Computed values

Formula & Space group & System & measured & Theory & Remark & Result \\
\hline
CsKSi$_{2}$ & P23, #195 & neutral potassium vacancy (V$_\text{K}$), K-rich limit & - & r²SCAN & - & formation energy 1.19 eV \\
Ni2Al5Ge & P21/m & (10-1) surface, no spin & - & r²SCAN & - & work function 4.24 eV \\
ThHf$_{2}$N$_{2}$ & R$\bar{3}$m, #166 & (0001)-oriented surface & - & r²SCAN & - & surface energy 2.04 J/m2 \\
MgTi$_{2}$CN$_{2}$ & P$\bar{3}$m1, #164 & - & - & r²SCAN & - & formation energy -1.35 eV/atom \\
Li$_{3}$Ba$_{4}$CuP$_{4}$ & P6$_{3}$/mmc, #194 & - & - & an optimally tuned hybrid with spin-orbit coupling & - & theoretical band gap 1.34 eV \\
BiSc$_{2}$SbO$_{8}$ & Imm2, #44 & (010)-oriented surface & - & band alignment in G0W0 (on r2SCAN's bands) & about 0.5 eV more on a face of like energy & ionisation energy by G0W0 8.82 eV; electron affinity by G0W0 at the most stable face 6.68 eV \\
Na$_{2}$CuV$_{2}$O$_{8}$ & P2$_{1}$, #4 & element: O & - & r2SCAN+U & - & energy of a vacancy of O in a face -0.63 eV \\
BaSc19As13S7 & Pmmm & - & - & r²SCAN & - & net magnetic moment 0.00 μB/atom \\
Mo$_{16}$Ru$_{19}$Ir$_{18}$Zn$_{27}$ & P$\bar{4}$m2, #115 & - & - & r²SCAN & - & density 12.80 g/cm³; energy above competing phases 116 meV/atom; cohesive energy 4.85 eV/atom; states at Fermi level 0.51 per eV per atom \\
CaPbAl4Si4O16 & P-3 & - & - & r2SCAN+rVV10 & - & mean surface energy of the equilibrium shape 0.87 J/m²; share of the equilibrium shape on its main form of face 53 %; flatness of the equilibrium shape 1.79; elongation of the equilibrium shape 1; sphericity of the equilibrium shape 0.83; formation energy of a 5 nm particle -2.994 eV per atom \\
211 MAX phase chromium aluminum carbide & - & (10$\bar{1}$0)-oriented surface, NSP calculation & - & GGA-PBEsol & - & work function 4.44 eV \\
RhO2 & Pa-3 & - & - & r²SCAN & - & volume 9.5 Å³/atom \\
rock-salt strontium oxide & Fm$\bar{3}$m, #225 & - & smallest direct gap = 5.79 eV (NaCl structure, 2 K, at X), density = 4.99 g/cm³ (cubic, single crystal, 300 K) & r2SCANh & - & theoretical least direct gap 4.69 eV; density 5.03 g/cm³; energy above competing phases -834 meV/atom \\
CoIrSi$_{2}$ & P2$_{1}$/m, #11 & (010)-oriented surface, NSP calculation & - & r²SCAN & - & work function 4.87 eV \\
Ba$_{4}$BeO$_{5}$ & P2$_{1}$, #4 & - & - & r²SCAN & - & bulk modulus 50 GPa \\
GdZr7O15F & Cm & - & - & r²SCAN & the magnetic order is undecided & net magnetic moment 0.29 μB/atom \\
SnVO$_{4}$ & Cmmm, #65 & - & - & HSE & - & formation energy -2.10 eV/atom \\
CdGa2SiAs4 & I-42m & - & - & r2SCAN+rVV10 & - & bulk modulus 72 GPa \\
Ba6CuSb2 & P-62m & (10-10) surface & - & r²SCAN & - & surface energy 0.32 J/m2 \\
Ca$_{4}$Ni$_{3}$O$_{10}$ & P2$_{1}$/c, #14 & - & - & r²SCAN & - & shear modulus 58 GPa; Young's modulus 151 GPa \\
Na2CoSiO4 & Pc & - & - & r2SCAN+U & - & net magnetic moment 0.00 μB/atom \\
Y$_{6}$Zr$_{6}$N$_{11}$ & C2/m, #12 & - & - & r²SCAN & - & net magnetic moment 0.00 μB/atom \\
Ra$_{4}$CuAsS$_{3}$ & P$\bar{3}$m1, #164 & - & - & HSE & - & theoretical least direct gap 1.07 eV; theoretical band gap with spin-orbit coupling 1.01 eV \\
La$_{11}$Al$_{12}$O$_{35}$ & Amm2, #38 & (100)-oriented surface & - & r²SCAN & - & surface energy 1.38 J/m2 \\
zinc oxide & Cmmm, #65 & - & ZnO (P63mc): cohesive energy = 174 kcal/mol (four-coordinate structure); ZnO (zincite, P63mc): density = 5.66 g/cm³ (293 K) & r²SCAN & - & density 6.05 g/cm³; energy above competing phases 90 meV/atom; cohesive energy 3.70 eV/atom \\
Y3BeBS7 & P6_3 & - & - & r²SCAN & - & formation energy -1.77 eV/atom \\
rhodium monotelluride & P$\bar{3}$m1, #164 & - & - & GGA-PBEsol & - & formation energy -0.18 eV/atom \\
KNi10Ge5 & P4/m & (001) surface, no spin & - & RPBE & - & surface energy 0.31 J/m2 \\
TlFe(BO$_{3}$)$_{2}$ & R$\bar{3}$, #148 & - & - & HSE & - & net magnetic moment 0.00 μB/atom \\
CdAl$_{3}$Sb$_{3}$Se & R3m, #160 & hydrogen interstitial (H$_\text{i}$) & - & r2SCAN, against HSE06's band edges & - & defect's donor level, below the conduction-band bottom 0.45 eV; defect's acceptor level, above the valence-band top 0.27 eV; defect's deepest level, from the nearer band edge 0.27 eV; formation energy of interstitial H⁺ at the valence-band top 1.21 eV \\
PtBe & P4/mmm & - & - & r²SCAN & - & shear modulus 95 GPa; Young's modulus 250 GPa \\
chalcopyrite AuInTe$_{2}$ & - & - & - & r2SCAN+rVV10, for its lowest face & - & surface energy 0.32 J/m²; ionisation energy of the face 4.99 eV \\